DFT results

Task: estimate the DFT (r2SCAN) result for the (110) surface of Pd4P in I41/a (3.6 Å film).
Answer: surface energy 1.33 J/m²

Q: What does TPSS give for the (11-20) surface of Mg2Cd3S4Se in R3m (8.2 Å film) (remark: doubtful: it includes the strain energy of another functional's geometry)?
A: The surface energy is 0.39 J/m².